Calculated properties

[r2SCAN+rVV10] Chevrel phase HoMo₆Se₈: volume per atom = 20 Å³ per atom